TM predicts that a substitutional Ce impurity at the Ca site (Ce_Ca) in orthorhombic perovskite calcium titanate (1 in 8) (remark: doubtful: it includes the strain energy of another functional's geometry) has a substitutional energy of -0.7 eV.
GGA-PBEsol predicts that a neutral Zn-site vacancy (V_Zn) (next to 4 Al and 8 Zn) in Zn7Al (space group #12) (32-atom cell, Al-rich) (remark: doubtful) has an E_form of 0.4 eV.